DFT results

Task: estimate the DFT-r2SCAN result for cubic Ti3ZrN4 (Pm-3m).
Answer: magnetic moment 0.00 μB/atom